First-principles data

According to PBEsol, Sr2TiZrO6 (space group P4/mcc) has a lattice constant a of 5.597 Å, a lattice constant c of 8.136 Å, a density of 5.346 g/cm³ and a mean distance to the nearest neighbour of 2.103 Å.
According to PBE, tetragonal Na₅AuO₂S (space group P4/mmm) has a lattice constant a of 4.593 Å, a lattice constant c of 8.558 Å, a density of 3.458 g/cm³, a mean distance to the nearest neighbour of 2.289 Å, a shortest distance from S to its first shell of neighbours of 3.033 Å and a longest distance from S to its first shell of neighbours of 3.248 Å.
At the PBE+D3(BJ) level, hexagonal BiNbSe₄ (space group P6̄m2) shows a density of states within about 0.2 eV of the Fermi level of 0.851 states/eV per atom.
At the PET-OMat-S (machine-learned potential) level, rhombohedral ordered GeS₀.₅Se₀.₅ (space group R3̄m) shows a volume of 21.4 Å³ per atom.
According to MACE-MPA-0 (machine-learned potential), orthorhombic HfZrN (space group Cmmm) (-2.4% biaxial strain in the (100) plane, other dimensions held) has an energy relative to the unstrained cell of 27.71 meV/atom and a mean in-plane stress, positive in tension of -12.46 GPa.
At the rev-vdW-DF2 level, tetradymite-type Sb₂SeTe₂ (+0.75% uniaxial strain along [11-20]) shows an energy relative to the unstrained cell of 0.302 meV/atom and a uniaxial stress, positive in tension of 0.420 GPa.
At the PET-OMat-S+D3(BJ) (machine-learned potential) level, BiAgSeTe (space group R3m) shows a volume of 26.1 Å³ per atom.
According to PBEsol, In3GaP4 (space group R3m) has a formation energy of -0.23 eV per atom.
According to PBEsol, Li2TaVO6 (space group R3) has a hole mass (harmonic mean over directions) of 1.811 m_e.
At the PBEsol level, zinc-blende copper monoxide shows a density of states within about 0.2 eV of the Fermi level of 1.154 states/eV per atom and a mean Fermi velocity of 2.818 10⁵ m/s.
At the PET-OMat-S (machine-learned potential) level, Fe3Co2Pt (space group P4/mmm) shows a shear modulus (Hill average) of 74.94 GPa, a Young's modulus (Hill average) of 198.5 GPa, an elastic constant C11 of 259.6 GPa, an elastic constant C12 of 139.1 GPa, an elastic constant C13 of 162.3 GPa and an elastic constant C33 of 252.1 GPa.
According to r2SCAN, marcasite-type osmium diphosphide (space group Pnnm) (remark: doubtful) has a static dielectric constant of 27.5.
According to rev-vdW-DF2, tetragonal MgGeO₂ (space group P4mm) has an electron effective mass of 0.72 electron masses.
According to PBEsol, HfZrO4 (space group P21/m) (remark: doubtful) has an electron effective mass of 1.58 electron masses.
At the PBE level, hexagonal ordered Ta₀.₄Nb₀.₆N (space group P6̄m2) (-2.25% biaxial strain in the (0001) plane) shows an energy relative to the unstrained cell of 27.21 meV/atom and a mean in-plane stress, positive in tension of -18.41 GPa.
At the LDA level, PtSeTe (space group P3m1) shows a bulk modulus of 79 GPa.